Simulation summary

We ran HSE06 on Ta on Zr's site beside an adatom of H in free-standing monolayer 1T-ZrS2 (remark: such sites, shapes and spins missed their lab check) and found that its distance from the Ta atom to its nearest neighbour, H (charge -1) is 1.72 Å, its Bader charge of the Ta atom (charge -1) is 1.99 e, its distance from the H atom to its nearest neighbour, Ta (charge -1) is 1.72 Å and its Bader charge of the H atom (charge -1) is -0.23 e.